Computed values

| Compound | Case | Method | Remark | TS bond length of the reacting H–Cl pair [Å] | TS bond length of the reacting Mo–O pair [Å] | TS bond length of the reacting O–H pair [Å] | TS bond length of the reacting Mo–Cl pair [Å] |
|---|---|---|---|---|---|---|---|
| amorphous SiO₂ film surface with an areal OH density of 4.1/nm² | reaction O-H* + MoO2Cl2 → O-MoO2Cl* + HCl at a full inhibitor layer of dichlorodimethylsilane (bound by SiMe2Cl2 + H* → SiC2H6Cl* + HCl; 2.8 per nm²), 1.45 nm² supercell | r2SCAN+rVV10 | one patch of a glass that a learned potential made; the slab has a lower form | 1.41 | 2.03 | 1.41 | 2.78 |